Calculated properties

Formula, Case, Functional, Remark, "Reaction energy per molecule (from the uncoated surface and the gas, negative if favourable) [eV]"
clean Ir(111), "ordered monolayer of the phosphonic acid C18H39O3P (R-PO(OH)2 → RPO3* + H2, R = octadecyl), coverage 5.24 molecules nm⁻², 1 per surface cell", r2SCAN+rVV10 on rev-vdW-DF2 geometries, not checked against measurements; a thicker slab probably binds a little more strongly, -2.48